According to the filling of voids (a learned potential's choice of filling), ilmenite-type MnMgO3 has a number of Li atoms inserted per formula unit of 0.5.
At the HSE06, as a correction to r²SCAN+rVV10 level, the (001) surface of GdO3N (Cmme, No. 67) (remark: the crystal distorts in a learned potential) shows a HSE06 ionization potential of 8.46 eV and a HSE06 electron affinity of the most stable surface of 4.75 eV.
At the r²SCANh level, LiNbO3-type zinc metatitanate (R3c, No. 161) shows a theoretical minimum vertical gap between the valence and conduction bands of 4.30 eV, a ρ_calc of 5.26 g/cc and a decomposition energy (negative if stable) of 35 meV atom⁻¹. Experiment gives ZnTiO3 (R-3) a band gap of 3.06 eV and a density of 5.12 g/cm³ (298 K).
According to the study of a defect (r²SCAN, against HSE06's band edges), a B atom occupying a Ge lattice site in CdAg2GeS4 (Pna2_1, No. 33) has a formation energy of the defect with the Fermi level at mid-gap, under growth conditions that favour it of 0.61 eV.
At the r2SCAN level, BeY2CaO5 (Pnma, No. 62) shows a V/N of 11.2 Å³/atom.
According to r2SCAN, Zn2Fe (Cmcm, No. 63) has a V/N of 13.1 Å³/atom.
At the r2SCAN level, TiSi (Fm-3m) shows an enthalpy of formation of -0.46 eV/atom. In experiments on TiSi (orthorhombic, Pnma), the formation enthalpy is -39.2 kcal/mol.
At the HSE06 level, Mn2TaSe6 (R-3) shows a theoretical E_g of 0.00 eV.
According to r2SCAN, a neutral vacancy on the Se sublattice in PdCuBiSe3 (P2_12_12_1, No. 19) has a net moment change per monovacancy (ΔM_vac) of 0.00 μ_B.
According to r²SCAN, against HSE06's band edges, an Y atom occupying a Ti lattice site in Ti2ON2 (P1, No. 1) has a donor ionisation energy (E_C − E_D) of 1.18 eV, an acceptor level position above E_v of 0.91 eV and an ionization energy of the deepest defect level, measured from the nearer band edge of 0.91 eV.
According to r²SCAN+rVV10, Mg5SeS4 (R-3m) has a V/N of 18.0 Å³/atom.
According to r2SCAN, the (11-20) surface of Mn2CaF6 (P-31m, No. 162) has a specific surface energy of 0.60 J m⁻².
According to PBE0, pyrochlore yttrium pyrogermanate (Fd-3m, No. 227) has a net spin moment of 0.00 Bohr magnetons per atom.
At the r²SCAN, harmonic level, CuY (Pm-3m, No. 221) shows a lowest Γ-point optical phonon frequency (r2SCAN, negative if imaginary) of 145 cm^-1, a highest zone-centre mode frequency from r²SCAN, neglecting LO–TO splitting of 145 cm^-1, a r2SCAN frequency of the softest cell-doubling mode (imaginary shown as negative) of 37 cm^-1, a largest-magnitude imaginary frequency in the r2SCAN phonon spectrum (shown as negative, 0 if none) of 0 cm^-1, a highest phonon frequency calculated with r2SCAN of 169 cm^-1 and an average phonon frequency (r2SCAN) of 110 cm^-1.
According to r²SCAN+rVV10, MgLa4 (I4/mmm, No. 139) has a V/N of 35.0 Å³/atom.
According to the study of doping limits (r²SCAN, against HSE06's band edges), TiErO3Cl (C2/m, No. 12) has a CBM energy minus n-type Fermi-level pinning energy of -0.21 eV and a lowest Fermi level attainable by p-type doping, referenced to the VBM of 1.37 eV.
At the r2SCAN level, the (331) surface of AlVNi2 (Fm-3m, No. 225) (spin polarization neglected) shows a specific surface energy of 2.27 J m⁻².
At the r²SCAN+rVV10 level, SnNiNdH (Pnma, No. 62) shows an enthalpy of formation of -0.68 eV/atom.
At the r²SCAN+rVV10 level, the (011) surface of Pt4Te3I4 (P-1, No. 2) shows an ionization energy (IE) calculated with a semilocal XC functional of 5.61 eV and an EA (semi-local DFT) of 4.88 eV.
According to r2SCAN, IrZr2Hf (I-42m, No. 121) has a bulk elastic modulus of 131 GPa.
According to r2SCAN, Mn2C (Pnnm) has a ρ_calc of 6.39 g/cc, a decomposition energy (negative if stable) of -14 meV atom⁻¹, a cohesive energy of 4.77 eV/atom and a density of states at the Fermi energy of 0.45 per eV per atom.
At the r²SCAN+rVV10 level, the (001) surface of PtSc2Si (Amm2, No. 38) shows a specific surface energy of 1.36 J m⁻².
According to r2SCAN, the (10-14) surface of lithium niobate-type magnesium metatitanate (alternative slab cut) (remark: may be polar) has a specific surface energy of 2.62 J m⁻².
At the r2SCAN level, RuV5 (Cmmm, No. 65) shows an enthalpy of formation of -0.25 eV/atom.